DFT-r2SCAN run on Na2HgSiS4 (space group I-42m) finished: volume per atom = 24.3 Å3/atom
DFT-PBEsol run on MgZn4SSe4 (space group R3m, no. 160) finished: Debye temperature from elastic constants = 272.6 K
DFT-HSE06 run on Al3P2N (space group P-4m2, no. 115) finished: volume per atom = 16.4 Å3/atom
DFT-r2SCAN run on Mg2CdHgTe4 (space group Pm, no. 6) finished: volume per atom = 34.8 Å3/atom